Crystal, Space group, Case, Functional, Remark, Result
Al5InN5As, "Cm, monoclinic", -, DFT-PBEsol, -, cell volume per atom 13 Å3/atom
Rb2Ag2ZrSe2Te2, "C2, monoclinic", "Cs dopant on a Rb site, 1/8 substitution", vdW-DF3-opt1, -, substitution energy -0.2 eV
Ca2Au3Al4Si2(110), "Cmmm, orthorhombic", 8.1 Å thick film, DFT-r2SCAN, -, mean nearest-neighbour (NN) spacing 2.596 Å; slab thickness between the outermost nuclei 7.099 Å; shortest interatomic contact 2.312 Å
Ba5Cd6, "P-6m2, hexagonal", -, DFT-PBEsol, -, cell volume per atom 34 Å3/atom
Ti7C2N5, "C2/m, monoclinic", -, MS2, -, mean density of states in a window of roughly ±0.4 eV centred on E_F 0.364 states/eV per atom
La6Sc3Pd2Ir10Sb9, C2, middle pair, r2SCAN+SOC, -, mean density of states in a window of roughly ±0.4 eV centred on E_F 0.613 states/eV per atom
Ti6RuCu5, "P4mm, tetragonal", "neutral Ti-on-Ru antisite defect, 48-atom supercell, elemental reference states", DFT-r2SCAN, -, formation energy E_f 1.0 eV
As14In2Te19, P1, close pair, DFT (LDA), doubtful: it includes the strain energy of another functional's geometry, binding energy E_b of the defect pair (negative for attraction) -0.178 eV
La6Ir2CoAu, "R3, rhombohedral", "Pt dopant on an Ir site (next to 1 Co and 6 La), 1/6 substitution", HISS, -, mean density of states in a window of roughly ±0.4 eV centred on E_F 0.666 states/eV per atom
Fe2HfF8(110), "I-42m, tetragonal", 7.0 Å thick film, DFT-r2SCAN, -, largest atomic spin magnetic moment 3.536 μ_B
RuRh8, "I4/mmm, tetragonal", -, DFT-PBEsol, without LO-TO splitting, highest-frequency Γ mode without LO–TO splitting 241 cm-1
Pt2CuS4, P2/m, "Ag substituting for Cu, 16.7% Ag", DFT-r2SCAN, -, computed width of the largest electronic gap close to E_F 0.262 eV; computed energy separation between the highest filled and lowest empty states 0.262 eV